cubic Ir (Fm-3m), (111) cleavage with Mo replacing Ir atoms at the fracture plane, 3.91 Mo per nm² or 1 per 4 primitive cells of the plane, neutral cell, cut between atomic planes 2.22 Å apart
functional: r2SCAN+rVV10 on r2SCAN geometries
remark: the same calculation in r2SCAN missed its lab check
change in relaxed cleavage energy per molybdenum atom (energy of segregation from the crystal to the cleaved surface, negative means embrittlement): 0.32 eV
relative change in relaxed W_sep vs. the pure crystal: 3.4 %